Compound, Space group, System, Functional, Volume [Å³ per atom]
NbMo, Cmmm, +1.5% biaxial strain in the (100) plane, DFT (LDA), 16.2
Hf2ZrNbSi4, No. 47, at 12 GPa, DFT-r2SCAN, 15.8
Sc2YN3, No. 164, -, DFT-PBE, 12.6
TiPt7Si5Ge3, No. 6, under uniaxial strain of +2.25% in the [100] direction, DFT-PBEsol, 15.5
Ti3HfCN3, No. 160, -, optB88-vdW, 10.3
SnGe9Si6, No. 156, -, GFN1-xTB (tight binding), 23.7
GeSiCSn, Pmm2, -, DFT-PBE, 18.7
Sc2Ge2O7, Fd-3m, -1.6% biaxial strain in the (111) plane, rigid-ion Morse (force field), 10.3